PET-MAD-S 1.6 (machine-learned potential) gives CaZnPI (R3m, no. 160) an elastic modulus C$_{44}$ of 1.29 GPa and a ν$_{VRH}$ of 0.309.